Simulation summary

Crystal, Space group, Functional, Remark, Conduction-band effective mass [m₀]
ordered Cs0.5K0.5AgTe, P-3m1, PBEsol, -, 0.07
Cs2Li2OIBr, I4mm, PBEsol, -, 0.59
ordered Cd0.25Hg0.25Zn0.5Te0.25Se0.75, Cm, r2SCAN, -, 0.08
CdHg2ZnTe4, P3m1, r2SCAN, doubtful: the gap is so narrow that the bands may be inverted, 0.03
CsAsN2, Fd-3m, r2SCAN, -, 0.18
BaLi4As2, R-3m, PBEsol, -, 0.39
KLaPo2, P63/mmc, LDA+U, -, 0.52
SrCu2GeS3Se, P1, PBEsol, -, 0.42